Calculated properties

orthorhombic MnCu2GeS2Te2 [Fmm2]
functional: DFT (r2SCAN)
density ρ: 5.184 g cm⁻³
average nearest-neighbor distance: 2.388 Å
lattice parameter a: 8.095 Å
cell length b: 8.122 Å
c lattice constant: 11.19 Å
average of the 4 shortest interatomic distances from the Mn site: 2.588 Å